Within HSE06, YBi2ScO6 (R3) is found to have an electronic permittivity of 4.86, a refractive index of 2.20, a birefringence of 0.043, a reflectance below the gap of 0.141 and an electronic polarisability of 19.9 Å³ per formula unit.

Bi14Mo5O36 (C2) was studied in HSE06, where its electronic permittivity equals 5.05, its refractive index equals 2.25, its birefringence equals 0.013, its reflectance below the gap equals 0.148 and its electronic polarisability equals 115 Å³ per formula unit.

Within HSE06, Si (C2/m) is found to have an electronic permittivity of 11.3, a refractive index of 3.36, a birefringence of 0.159, a reflectance below the gap of 0.292 and an electronic polarisability of 3.87 Å³ per formula unit. When Si (Fd-3m) is measured, the refractive index is 3.4 (infrared). When Si (diamond, Fd-3m) is measured, the electronic permittivity is 12.

Within HSE06, LaInWO6 (P-31c) is found to have an electronic permittivity of 4.17, a refractive index of 2.04, a birefringence of 0.156, a reflectance below the gap of 0.117 and an electronic polarisability of 15.8 Å³ per formula unit.

PbYCuS3 (Pnma) was studied in HSE06, where its electronic permittivity equals 7.91, its refractive index equals 2.81, its birefringence equals 0.121, its reflectance below the gap equals 0.226 and its electronic polarisability equals 21.8 Å³ per formula unit.

YBiV2O8 (I-4m2) was studied in r²SCAN, where its electronic permittivity equals 4.66, its ionic permittivity equals 17.8, its refractive index equals 2.16, its birefringence equals 0.253, its reflectance below the gap equals 0.134 and its electronic polarisability equals 21.7 Å³ per formula unit.

YNb3S6 (P6_3/mcm) was studied in r²SCAN, where its electronic permittivity equals 11.9, its ionic permittivity equals 2.73, its refractive index equals 3.46, its birefringence equals 0.973, its reflectance below the gap equals 0.304 and its electronic polarisability equals 37.9 Å³ per formula unit.

ScCrTeO6 (P-31c) was studied in HSE06, where its electronic permittivity equals 4.11, its refractive index equals 2.03, its birefringence equals 0.156, its reflectance below the gap equals 0.115 and its electronic polarisability equals 12.2 Å³ per formula unit.

Within HSE06, ZnSiP (C2/m) is found to have an electronic permittivity of 10.4, a refractive index of 3.22, a birefringence of 0.243, a reflectance below the gap of 0.277 and an electronic polarisability of 10.4 Å³ per formula unit.

Within HSE06, Tl2Au4S3 (Pmmn) is found to have an electronic permittivity of 8.93, a refractive index of 2.99, a birefringence of 0.248, a reflectance below the gap of 0.248 and an electronic polarisability of 38.4 Å³ per formula unit.

La3CuSiSe7 (P63) was studied in HSE06, where its electronic permittivity equals 7.17, its refractive index equals 2.68, its birefringence equals 0.053, its reflectance below the gap equals 0.208 and its electronic polarisability equals 48.7 Å³ per formula unit.

superfluorous phase B (Mg10Si3O14F4) was studied in r²SCAN, where its electronic permittivity equals 2.67, its ionic permittivity equals 5.25, its refractive index equals 1.63, its birefringence equals 0.009, its reflectance below the gap equals 0.058 and its electronic polarisability equals 25.8 Å³ per formula unit.